## Os3Pa2Si (space group R-3m, rhombohedral), 189Os Mössbauer spectrum
r2SCAN meta-GGA results
quadrupole coupling (Os): 18.70 mm/s
field gradient Vzz (Os): 26.3 ×10²¹ V/m²
field gradient's asymmetry (Os): 0.48

## OsMgSrO6 (space group P312, trigonal), 189Os Mössbauer spectrum
r2SCAN meta-GGA results
quadrupole coupling (Os): -0.54 mm/s
field gradient Vzz (Os): -0.76 ×10²¹ V/m²
field gradient's asymmetry (Os): 0.00

## OsAmBa2O6 (space group Fm-3m, cubic), 189Os Mössbauer spectrum
r2SCAN meta-GGA results
quadrupole coupling (Os): 5.01 mm/s
field gradient Vzz (Os): 7.03 ×10²¹ V/m²
field gradient's asymmetry (Os): 0.00

## OsTm3 (space group Pnma, orthorhombic), 189Os Mössbauer spectrum
r2SCAN meta-GGA results
quadrupole coupling (Os): 9.57 mm/s
field gradient Vzz (Os): 13.4 ×10²¹ V/m²
field gradient's asymmetry (Os): 0.21

## Sr6Os2ON6 (space group R-3), 189Os Mössbauer spectrum
r2SCAN meta-GGA results
quadrupole coupling (Os): 24.14 mm/s
field gradient Vzz (Os): 33.9 ×10²¹ V/m²
field gradient's asymmetry (Os): 0.00

## AcOs2Si2 (space group I4/mmm), 189Os Mössbauer spectrum
r2SCAN meta-GGA results
quadrupole coupling (Os): 14.56 mm/s
field gradient Vzz (Os): 20.4 ×10²¹ V/m²
field gradient's asymmetry (Os): 0.00

## OsHo2Ge2 (space group C2/m, monoclinic), 189Os Mössbauer spectrum
r2SCAN meta-GGA results
quadrupole coupling (Os): 10.18 mm/s
field gradient Vzz (Os): 14.3 ×10²¹ V/m²
field gradient's asymmetry (Os): 0.63

## OsInBa2O6 (space group Fm-3m, cubic), 189Os Mössbauer spectrum
r2SCAN meta-GGA results
quadrupole coupling (Os): 0.02 mm/s
field gradient Vzz (Os): 0.025 ×10²¹ V/m²
field gradient's asymmetry (Os): 0.00